Computed values

[ωB97X-D3(BJ)] gaseous MgF(NH2)⁺, doublet, cation of: amidofluoromagnesium: Mg–F separation = 1.720 Å, Mg–N separation = 2.087 Å, F–Mg–N valence angle = 179 deg